Simulation summary

| compound | symmetry | method | result |
|---|---|---|---|
| SrZnMn(PO<sub>4</sub>)<sub>2</sub> | P-1 | r²SCAN+U | C45 -1.0 GPa; C46 2.5 GPa; C56 5.9 GPa |
| CrON | C2/m | r2SCAN | C46 -5.1 GPa |
| Sr2Pt3O8 | C2/m | r2SCAN | C44 45.6 GPa; C55 47.8 GPa; C66 21.5 GPa; C15 -6.7 GPa; C25 -7.8 GPa; C35 -8.5 GPa |
| ZrCuZn3 | P21/m | r2SCAN | C44 56.4 GPa; C55 35.9 GPa; C66 72.3 GPa; C15 -25.4 GPa; C25 8.9 GPa; C35 12.6 GPa |
| C<sub>14</sub>H<sub>20</sub>N<sub>6</sub>NiS<sub>4</sub> | P-1 | r²SCAN+rVV10 | C11 18.9 GPa; C12 6.4 GPa; C13 3.9 GPa; C22 25.0 GPa; C23 12.6 GPa; C33 35.3 GPa |
| Co<sub>2</sub>TeO<sub>6</sub> | P4<sub>2</sub>/mnm | r²SCAN+U | C11 301 GPa; C12 239 GPa; C13 146 GPa; C33 553 GPa; C44 156 GPa; C66 251 GPa |
| WMo | P21/m | r2SCAN | C46 20.7 GPa |
| Hf<sub>5</sub>C<sub>4</sub>N | Immm | r2SCAN | C11 524 GPa; C12 110 GPa; C13 123 GPa; C22 547 GPa; C23 110 GPa; C33 520 GPa |